Simulation summary

hybrid DFT (HSE06) predicts that LuMg2La in No. 225 (remark: doubtful: it includes the strain energy of another functional's geometry) has an enthalpy of formation of -0.14 eV atom⁻¹.
DFT (r2SCAN) gives Ti2Cu3 in I4/mmm (+1% biaxial strain in the (001) plane, other dimensions held) a DOS near E_F (about ±0.2 eV) of 0.547 states/eV per atom, a near-E_F spin polarization of -16.64 % and a largest local spin magnetic moment μ_spin of 0.524 μB.
Experiment gives BaO (phase not stated) an electron mass of 0.59 m_e (600 K, Hall mobility). DFT (PBEsol) gives NiAs-type BaO in P63/mmc a conduction-band effective mass of 0.53 m_0.
Experimentally, MnRh (Pm-3m) has a = 3.051 Å (CsCl type (B2), X-ray diffraction). DFT (PBEsol) predicts that MnRh in No. 221 has a ρ of 9.826 g/cc, a mean NN distance of 2.588 Å, an a-axis lattice constant of 2.988 Å and a mean bond length between the Mn site and its 12 nearest neighbours of 2.721 Å.